Calculated properties

| compound | space group | theory | remark | result |
|---|---|---|---|---|
| BaMgPt2Sn | I-4m2 | DFT-r2SCAN | - | avg. Bader charge (Ba) 1.29 e; avg. Bader charge (Mg) 1.55 e; avg. Bader charge (Pt) -1.58 e; avg. Bader charge (Sn) 0.30 e |
| Hf6C2ON3 | C2/m | DFT-r2SCAN | - | intraband plasma frequency 5.09 eV; root mean square (RMS) electron velocity on the Fermi surface 7.42 ×10⁵ m/s; figure of merit ρ0λ 15.1 ×10⁻¹⁶ Ω m²; ωp,min 4.22 eV; maximum plasma frequency 6.31 eV; ρλ product along the best axis 10.1 ×10⁻¹⁶ Ω m² |
| Sn2ZnBeAs4 | No. 82 | r2SCAN + spin-orbit coupling | - | SOC-induced split-off energy of the valence band 0.32 eV; valence-band spin splitting 0.00 meV; spin-splitting parameter α of the valence band 0.13 eV Å; conduction band spin-splitting energy 0.00 meV; linear spin-splitting coefficient of the conduction band 0.16 eV Å |
| Al10Ru2Y | No. 63 | DFT-r2SCAN | metallic, and in good metals electrons carry most of the heat | B/G 1.64; longitudinal elastic wave velocity (vl) 7.10 km/s; shear wave velocity 4.12 km/s; average acoustic velocity 4.57 km/s; Debye temperature 539 K; theoretical minimum κL 1.3 W m-1 K-1 |
| Ga2Y3 | No. 127 | DFT-r2SCAN | - | spectral width of the indefinite-permittivity range 0.00 eV; mean ε2 over 800–2500 nm (interband only, no Drude term) 38 |
| Ga2PdSrSi | No. 44 | DFT-r2SCAN | - | optical dielectric constant (real part, 633 nm) 4.6; imaginary part of the relative permittivity at 633 nm 19 |
| In3Te | Pmmn | r2SCAN+rVV10 | - | formation enthalpy -0.08 eV per atom |
| NbTiC | No. 156 | DFT-r2SCAN | - | Ti 3d orbital occupancy per atom 2.8; mean energy of the filled titanium 3d states measured from the Fermi level -2.07 eV; Nb 4d orbital occupancy per atom 4.1; mean energy of the filled niobium 4d states measured from the Fermi level -2.48 eV; C 2p orbital occupancy per atom 3.3; mean energy of the filled carbon 2p states measured from the Fermi level -3.84 eV |